Calculated properties

formula  case  functional  result
gaseous InBr3(py)  name: tribromo(pyridine)indium  ωB97X-D3(BJ)  Hirshfeld charge on the In atom 0.45 e; Hirshfeld charge on each Br atom -0.26 e; Hirshfeld charge on the pyridine ligand 0.31 e
gaseous InMe2I⁻  doublet, anion of: iododimethylindium  ωB97X-D3(BJ)  Hirshfeld charge on the In atom 0.12 e; Hirshfeld charge on each methyl ligand -0.33 e; Hirshfeld charge on the I atom -0.47 e; Hirshfeld spin population on the In atom 0.70; Hirshfeld spin population on each methyl ligand 0.11; Hirshfeld spin population on the I atom 0.07
gaseous InOI  name: iodooxoindium  ωB97X-D3(BJ)  Hirshfeld charge on the In atom 0.62 e; Hirshfeld charge on the O atom -0.54 e; Hirshfeld charge on the I atom -0.08 e
gaseous InMe(SiMe3)⁻  singlet, anion of: methyl(trimethylsilyl)indium  ωB97X-D3(BJ)  Hirshfeld charge on the In atom -0.20 e; Hirshfeld charge on the methyl ligand -0.38 e; Hirshfeld charge on the trimethylsilyl ligand -0.42 e
gaseous InMe2(OPh)⁻  doublet, anion of: dimethyl(phenoxo)indium  ωB97X-D3(BJ)  Hirshfeld charge on the In atom 0.24 e; Hirshfeld charge on each methyl ligand -0.32 e; Hirshfeld charge on the phenoxo ligand -0.61 e; Hirshfeld spin population on the In atom 0.71; Hirshfeld spin population on each methyl ligand 0.11; Hirshfeld spin population on the phenoxo ligand 0.07
gaseous InMe2(GeH3)⁺  doublet, cation of: (germyl)dimethylindium  ωB97X-D3(BJ)  Hirshfeld charge on the In atom 0.72 e; Hirshfeld charge on each methyl ligand -0.02 e; Hirshfeld charge on the germyl ligand 0.32 e; Hirshfeld spin population on the In atom 0.23; Hirshfeld spin population on each methyl ligand 0.07; Hirshfeld spin population on the germyl ligand 0.64
gaseous InMe3  name: trimethylindium (TMIn)  ωB97X-D3(BJ)  Hirshfeld charge on the In atom 0.60 e; Hirshfeld charge on each methyl ligand -0.20 e
gaseous InF3(CO)⁺  doublet, rearranged, cation of: carbonyltrifluoroindium  ωB97X-D3(BJ)  Hirshfeld charge on the In atom 1.19 e; least positive Hirshfeld charge on one F atom -0.23 e; most positive Hirshfeld charge on one F atom -0.04 e; Hirshfeld spin population on the In atom 0.01; lowest Hirshfeld spin population on one F atom 0.00; highest Hirshfeld spin population on one F atom 0.22
gaseous InMe2(NH2)  name: amidodimethylindium  ωB97X-D3(BJ)  Hirshfeld charge on the In atom 0.63 e; Hirshfeld charge on each methyl ligand -0.19 e; Hirshfeld charge on the amido ligand -0.25 e
gaseous InH2Ph⁻  doublet, anion of: dihydrido(phenyl)indium  ωB97X-D3(BJ)  Hirshfeld charge on the In atom -0.07 e; Hirshfeld charge on each lone H on the central In -0.23 e; Hirshfeld charge on the phenyl ligand -0.48 e; Hirshfeld spin population on the In atom 0.79; Hirshfeld spin population on each lone H on the central In 0.05; Hirshfeld spin population on the phenyl ligand 0.11
gaseous InCl(OMe)  name: chloro(methoxo)indium  ωB97X-D3(BJ)  Hirshfeld charge on the In atom 0.55 e; Hirshfeld charge on the Cl atom -0.28 e; Hirshfeld charge on the methoxo ligand -0.27 e; Hirshfeld spin population on the In atom 0.65; Hirshfeld spin population on the Cl atom 0.14; Hirshfeld spin population on the methoxo ligand 0.21
gaseous InH2(NEtMe)  name: (ethylmethylamido)dihydridoindium  ωB97X-D3(BJ)  Hirshfeld charge on the In atom 0.48 e; Hirshfeld charge on each lone H on the central In -0.14 e; Hirshfeld charge on the ethylmethylamido ligand -0.20 e